Simulation summary

We ran TASK on r2SCAN geometries on 4H-SiC (P63mc) with a substitutional Ga concentration of 1.0×10²¹/cm³ (2.08% of C lattice sites) (neutral impurity under periodic boundary conditions, hexagonal-layer site surrounded by 4 Si, site-symmetry group 3m, cell held at the undoped r2SCAN lattice, without spin-orbit coupling) (remark: not checked against measurements; another form is close in energy, and other methods may prefer it) and found that its total moment μ_tot per dopant is 1 Bohr magnetons, its local magnetization on Ga is 0.24 Bohr magnetons and its contribution of Ga's neighbours to the magnetic moment is 0.17 Bohr magnetons.